First-principles data

According to AM05, Pd substituting for Zn in Li2CdZnP2 (R3m) (under +2% of biaxial strain in the (0001) plane ({111} on the underlying cubic axes), 1 in 4) (remark: doubtful) has a substitution energy of 0.5 eV.